Computed values

| formula | symmetry | method | result | measured |
|---|---|---|---|---|
| NaCu2ZrCl8 | P-1 | r²SCAN+rVV10 | m_e* at 7° from [111] 3.7 mₑ; electron effective mass at 16° from the b axis 4.4 mₑ; m_e* at 18° from [10−1] 12 mₑ | - |
| Mg2MnHfO6 | R3 | r²SCAN+U | electron mass m* in the basal (ab) plane 2.0 mₑ; c-axis electron effective mass 1.3 mₑ | - |
| Na4TiS4 | P-42_1c | r2SCAN meta-GGA | electron mass m* in the basal (ab) plane 2.3 mₑ; c-axis electron effective mass 4.5 mₑ | - |
| LuGeTe3 | P-31m | r²SCAN+rVV10 | electron mass m* in the basal (ab) plane 0.36 mₑ; c-axis electron effective mass 2.2 mₑ | - |
| Tl2SrBr4 | C2/m | r²SCAN+rVV10 | electron effective mass in a direction tilted 6 degrees from the a axis 0.40 mₑ; b-axis electron effective mass 0.75 mₑ; effective mass of electrons at an angle of 6° to the normal of the ab plane 3.5 mₑ | - |
| ZnMn4F10 | R-3m | r²SCAN+U | electron mass m* in the basal (ab) plane 0.50 mₑ; c-axis electron effective mass 0.80 mₑ | - |
| Ba3Ti2O7 | Fmm2 | r2SCAN meta-GGA | c-axis electron effective mass 0.69 mₑ; electron m* (∥ a) 1.1 mₑ | - |
| BaLaCuTe2Se | Cmcm | r²SCAN+rVV10 | electron m* (∥ a) 0.35 mₑ; b-axis electron effective mass 0.64 mₑ; c-axis electron effective mass 0.86 mₑ | - |
| Li4ZnFeO6 | C2 | r²SCAN+U | b-axis electron effective mass 3.7 mₑ; effective mass of electrons at an angle of 15° to the normal of the ab plane 4.5 mₑ; electron effective mass in a direction tilted 15 degrees from the a axis 48 mₑ | - |
| HgGaAlS4 | I-4 | r2SCAN meta-GGA | electron mass m* in the basal (ab) plane 0.21 mₑ; c-axis electron effective mass 0.34 mₑ | - |
| C22H34N2Ni2O20 | P-1 | r²SCAN+rVV10 | electron effective mass in a direction tilted 4 degrees from the a axis 6.7 mₑ; m_e* at 17° from [01−1] 9.8 mₑ; effective mass of electrons at an angle of 19° to the normal of the ab plane 19 mₑ | - |
| Ag2Cu2O3 | I41/amd | r2SCAN meta-GGA | electron mass m* in the basal (ab) plane 2.0 mₑ; c-axis electron effective mass 3.1 mₑ | - |
| B-Nb2O5 | - | r2SCAN meta-GGA | electron effective mass in a direction tilted 17 degrees from the a axis 0.68 mₑ; effective mass of electrons at an angle of 17° to the normal of the ab plane 2.9 mₑ; b-axis electron effective mass 3.5 mₑ | Nb2O5 (phase not stated): electron mass 3 m_e (density-of-states) |
| Sr7Sn(BO3)6 | R-3 | r2SCAN meta-GGA | electron mass m* in the basal (ab) plane 0.68 mₑ; c-axis electron effective mass 0.66 mₑ | - |
| Cs2SnIBrCl2 | I4mm | r²SCAN+rVV10 | electron mass m* in the basal (ab) plane 0.25 mₑ; c-axis electron effective mass 3.3 mₑ | - |
| C10H10N4O4S2 | P2_1/c | r²SCAN+rVV10 | electron m* (∥ a) 0.94 mₑ; b-axis electron effective mass 19 mₑ | - |